Computed values

## NaTaO3 (space group R-3)
r²SCAN results
high-frequency relative permittivity: 3.50
lowest optical phonon frequency at Γ: 117 cm-1
ω_max(Γ) with LO–TO splitting: 807 cm-1

## orthorhombic YPt2Si (space group Pnma, #62)
PBE results
current spin polarisation (positive for majority spin): 0.0 %

## tetragonal RbNi2P2 (space group I4/mmm, #139)
r²SCAN results
atomic volume: 19.6 A^3/atom

## hexagonal CdB21N21 (space group P-6, #174), gap: G0W0
the Bethe-Salpeter equation (on r2SCAN's bands, from G0W0's gap) results
computed first bright exciton energy (based on the G0W0 gap): 4.79 eV